crystal & symmetry & system & theory & remark & ΔE$_f$ [eV] \\
\hline
Fe$_4$Hf$_3$Ta & P4/mmm, No. 123 & neutral missing hafnium atom (VHf) (site 1 of 2), supercell size: 32 atoms, reference: pure elements & r2SCAN & doubtful & 4.17 \\
RhPt6Au & P4/mmm & neutral Pt-on-Au antisite, 32-atom cell, from the pure elements & PET-OMAD-S (machine-learned potential) & - & -0.24 \\
Co$_3$Rh & P6$_3$/mmc, No. 194 & neutral hydrogen in an interstitial position ($\mathrm{H_{i}}$), supercell size: 24 atoms, chemical potential limit: Co-rich & r2SCAN & - & 0.10 \\
Ba3Ti4O9 & R-3m & neutral Ti vacancy (site 1 of 2), 32-atom cell, from the pure elements & r2SCAN+rVV10 & - & 2.44 \\
Hf$_2$N$_2$Zr & R3m, No. 160 & neutral missing hafnium atom (VHf) (site 2 of 2), supercell size: 35 atoms, reference: pure elements & PET-OMat-S (machine-learned potential) & - & 2.55 \\
Br$_2$FKSn & P2$_1$/m, No. 11 & neutral missing bromine atom (VBr) (5-fold site), supercell size: 30 atoms, reference: pure elements & HSE06+D3(BJ) & doubtful: it includes the strain energy of another functional's geometry & 3.35 \\
CoIr$_3$Si$_2$ & Pmc2$_1$, No. 26 & neutral cobalt-on-iridium antisite defect (CoIr) (next to 8 Ir and 5 Si), supercell size: 24 atoms, reference: pure elements & PBEsol & - & -0.03 \\
Zr2TiC3 & I4/mmm & neutral Ti vacancy, 30-atom cell, from the pure elements & r2SCAN & - & 8.74 \\
AlIr$_2$SrTa & I$\bar{4}$m2, No. 119 & neutral aluminum-on-iridium antisite defect (AlIr), supercell size: 25 atoms, reference: pure elements & HSE06 & doubtful: it includes the strain energy of another functional's geometry & 1.73 \\
CrTiV$_4$ & C2/m, No. 12 & neutral carbon in an interstitial position ($\mathrm{C_{i}}$), supercell size: 24 atoms, reference: pure elements & HSE06 & doubtful: it includes the strain energy of another functional's geometry & -1.95 \\
Nb$_4$Sn$_3$ & I4/mmm, No. 139 & neutral missing niobium atom (VNb) (10-fold site), supercell size: 35 atoms, chemical potential limit: Nb-rich & r2SCAN & - & 1.96 \\
MgSn$_4$Te$_5$ & C2/m, No. 12 & neutral missing tellurium atom (VTe) (site 1 of 3), supercell size: 30 atoms, reference: pure elements & LDA & - & 2.17 \\
Mg3Sc4Cu & P4/mmm & neutral Mg-on-Sc antisite (13-fold site), 32-atom cell, from the pure elements & HSE06 & doubtful: it includes the strain energy of another functional's geometry & 0.23 \\
Hf$_2$Pt$_9$Sc & P4/mmm, No. 123 & neutral missing hafnium atom (VHf), supercell size: 24 atoms, reference: pure elements & HSE06 & doubtful: it includes the strain energy of another functional's geometry & 6.31 \\
Co$_4$FeNb & F$\bar{4}$3m, No. 216 & neutral missing cobalt atom (VCo), supercell size: 24 atoms, reference: pure elements & PBEsol & - & 1.54 \\
CuMo$_2$Ti$_3$ & P4/mmm, No. 123 & neutral copper-on-molybdenum antisite defect (CuMo), supercell size: 24 atoms, reference: pure elements & r2SCAN & - & -0.18 \\
Ge$_8$SiSn$_3$ & Cm, No. 8 & neutral missing germanium atom (VGe) (site 8 of 8), supercell size: 36 atoms, reference: pure elements & GAM & doubtful: it includes the strain energy of another functional's geometry & 0.60 \\
MnO$_6$SrTe & P312, No. 149 & neutral hydrogen in an interstitial position ($\mathrm{H_{i}}$), supercell size: 27 atoms, reference: pure elements & HSE06 & doubtful: it includes the strain energy of another functional's geometry & 0.47 \\
Zr5Sn3Si & P63/mcm & neutral Si-on-Sn antisite, 36-atom cell, from the pure elements & r2SCAN & - & -0.04 \\
Ca$_3$Pt$_4$Si$_2$ & C2/m, No. 12 & neutral missing platinum atom (VPt) (9-fold site), supercell size: 27 atoms, reference: pure elements & r2SCAN & - & 1.85 \\
KLuO$_2$ & R$\bar{3}$m, No. 166 & neutral missing oxygen atom (VO), supercell size: 28 atoms, reference: pure elements & TM & doubtful: it includes the strain energy of another functional's geometry & 6.63 \\
Hg$_3$Se$_2$Te$_4$Zn$_3$ & Cm, No. 8 & neutral selenium-on-tellurium antisite defect (SeTe) (next to 3 Hg and 1 Zn), supercell size: 36 atoms, reference: pure elements & SevenNet-0 (machine-learned potential) & - & -0.14 \\
Ba$_2$PbSe$_4$Sr & P2/m, No. 10 & neutral missing selenium atom (VSe) (next to 3 Ba, 1 Pb and 2 Sr), supercell size: 32 atoms, reference: pure elements & HSE06 & - & 4.29 \\
Al$_2$N$_8$Zn$_3$Zr$_3$ & Cm, No. 8 & neutral zinc interstitial ($\mathrm{Zn_{i}}$), supercell size: 32 atoms, reference: pure elements & r2SCAN & - & 2.93 \\
AcFeH$_6$Na & P3m1, No. 156 & neutral missing hydrogen atom (VH) (site 1 of 2), supercell size: 27 atoms, reference: pure elements & r2SCAN & - & 1.35 \\
O$_6$PbSrTe & P312, No. 149 & neutral hydrogen in an interstitial position ($\mathrm{H_{i}}$), supercell size: 27 atoms, reference: pure elements & r2SCAN & doubtful: a missing or small moment may come from starting with too little spin, or none & -0.01 \\
Al$_2$C$_4$W$_3$Zr$_3$ & P$\bar{3}$m1, No. 164 & neutral missing aluminum atom (VAl), supercell size: 48 atoms, reference: pure elements & r2SCAN+rVV10 & - & 3.02 \\
AlGa$_2$N$_3$ & P31m, No. 157 & neutral missing gallium atom (VGa) (site 2 of 2), supercell size: 36 atoms, reference: pure elements & r2SCAN & - & 7.45 \\
Br$_2$Sr$_2$Te & R$\bar{3}$m, No. 166 & neutral bromine-on-tellurium antisite defect (BrTe), supercell size: 35 atoms, reference: pure elements & r2SCAN+D4 & doubtful & 0.84 \\
In4GaAl3N8 & Cm & neutral In vacancy (site 4 of 4), 32-atom cell, from the pure elements & r2SCAN & - & 5.76 \\
Ge$_2$MoSi$_2$W & P4/mmm, No. 123 & neutral silicon-on-molybdenum antisite defect (SiMo), supercell size: 24 atoms, reference: pure elements & MACE-MPA-0 (machine-learned potential) & - & 2.90 \\
F$_6$PbRe & R$\bar{3}$, No. 148 & neutral fluorine interstitial ($\mathrm{F_{i}}$), supercell size: 32 atoms, reference: pure elements & PBEsol & - & -2.35 \\